1. Fr3VBr6 in R-3c: r2SCAN+U+rVV10 electric field gradient Vzz at Br 20.8 ×10²¹ V/m², EFG asymmetry parameter η at the Br site 0.05, abs(CQ) for Br 155 MHz, max. NQR freq. (Br) 77.5 MHz